Task: estimate the DFT (PBEsol) result for Ta2Ru (P-3m1).
Answer: mean atomic volume 16 Å3/atom

Q: What does hybrid DFT (HSE06) give for Nb2PdSi2 (Immm, orthorhombic) (uniaxially strained by +0.75% along [100]) (remark: without LO-TO splitting)?
A: The ω_max(Γ) is 493 cm-1.

Task: estimate the SevenNet-0 (machine-learned potential) result for ordered ZrPtGe0.5Sn0.5 (R3m, rhombohedral).
Answer: stiffness matrix element C44 18.78 GPa, isotropic Poisson ratio (VRH) 0.422, longitudinal sound velocity vl (polycrystalline) 3.873 km/s, polycrystalline shear wave velocity 1.421 km/s and θD from elastic constants 173.8 K

Q: What does SCAN+rVV10 give for MoVSe2Te2 (P3m1, trigonal)?
A: The heat of formation is -0.5 eV atom⁻¹.